## GeSi2As3 (space group C2/m)
r²SCAN+rVV10 results
formation energy from the elements: -0.1 eV atom⁻¹